| compound | case | method | remark | shortest Hf–O distance between the molecule and an inhibitor (Hf in the molecule, O in the inhibitor) [Å] | vertical position of the precursor's Hf atom relative to the topmost non-hydrogen atom of the unperturbed layer, positive above [Å] | net charge of the adsorbed molecule by Bader charge analysis [e] |
|---|---|---|---|---|---|---|
| amorphous SiO2 with 4.1 OH/nm² | HfCl4 adsorbed on a full inhibitor layer of butyltrihydroxysilane (bound by Si(nBu)(OH)3 + H* → SiC4H11O2* + H2O; 2.8 per nm²), A = 1.45 nm² per cell | r2SCAN+rVV10 | one patch of a glass that a learned potential made; the slab has a lower form | 2.27 | -0.8 | -0.09 |
| amorphous HfO2 with 6.7 OH/nm² | HfI4 adsorbed on a full inhibitor layer of acetic acid (bound by AcOH + OH* → C2H3O2* + H2O; 6.7 per nm²), A = 1.19 nm² per cell | r2SCAN+rVV10 | one patch of a glass that a learned potential made | 2.03 | 1.4 | -0.05 |
| clean Cu(111) | (cyclopentadienyl)tris(dimethylamido)hafnium adsorbed on a full inhibitor layer of HCOOH (bound by HCOOH → CHO2* + ½ H2; 6.7 per nm²), less one molecule per cell,, A = 1.48 nm² per cell | r2SCAN+rVV10 | the inhibitors move aside, over an unknown barrier | 2.35 | 2.7 | 0.26 |